DFT results

r2SCAN+D3(BJ)-ATM run on NbLaO₄ (P4̄m2) (remark: doubtful) finished: electron effective mass = 0.73 m0
PBE+D4 run on Cd₄SiS₆ (Cc) finished: electron effective mass = 0.19 m0
DFT-LDA run on GaIn₃TeSe₃ (Cm), -1% uniaxial deformation along [001] (remark: doubtful: the gap is so narrow that the bands may be inverted) finished: electron effective mass = 0.06 m0
rSCAN run on GaAl3B2As6 (Cm) finished: electron effective mass = 0.24 m0
vdW-DF-cx run on LuYO₃ (R32) finished: electron effective mass = 0.43 m0
DFT (PBEsol) run on MoW3Te8, sheet finished: electron effective mass = 0.45 m0
PBE+D3 run on GaIn₃Se₄ (P3m1) finished: electron effective mass = 0.08 m0
DFT-LDA run on SnGeSi₂O₈ (Pm) finished: electron effective mass = 0.35 m0
DFT (PBE) run on ZrS₂ (P2₁/c) finished: electron effective mass = 0.56 m0
DFT (PBE) run on NbTaK₆S₁₆ (C2) finished: electron effective mass = 1.13 m0
PW91 run on CuK₅Se₃ (P6̄2m) finished: electron effective mass = 0.26 m0
r2SCAN meta-GGA run on TiZr₂HfO₈ (Cmm2), (001)-plane biaxial strain: -1.5% (remark: doubtful) finished: electron effective mass = 1.41 m0
DFT-LDA run on Al₂SeS (P6̄m2) finished: electron effective mass = 0.49 m0
TPSS run on Ge₂HfTiO₆ (Fm3̄m) finished: electron effective mass = 0.27 m0
vdW-DF-cx run on AlInSc₂N₄ (P4/mmm) finished: electron effective mass = 0.29 m0
DFT (PBEsol) run on InGaAlP3 (P3m1), +2.25% biaxial strain in the (11-20) plane finished: electron effective mass = 0.10 m0
DFT (PBEsol) run on Zr₂Mg₄SiGeN₈ (P1) finished: electron effective mass = 0.35 m0
DFT-LDA run on MoWS₃Te (P3m1), shear strain of +2.25% between the [11̄00] and [0001] directions (remark: doubtful) finished: electron effective mass = 0.56 m0
PBE+D3(BJ) run on β-CsCl finished: electron effective mass = 0.42 m0
r2SCAN+D3(BJ) run on Ga3AlN4 (R-3m) finished: electron effective mass = 0.27 m0
DFT (PBEsol) run on MoW₃Se₈ (Pmm2), at p = 1.5 GPa (remark: doubtful) finished: electron effective mass = 0.68 m0
revPBE run on GeSi₂O₆ (C222) finished: electron effective mass = 0.55 m0
GLLB-SC run on SnTiS₄ (P3m1), at p = 2 GPa finished: electron effective mass = 0.69 m0
DFT (PBE) run on Cs2SnGeBr6 (P4/m), +1.6% biaxial strain in the (100) plane finished: electron effective mass = 0.10 m0